{"formula": "NaBeP", "sg": "P63/mmc", "xc": "LDA", "V/N [A^3/atom]": 16.2}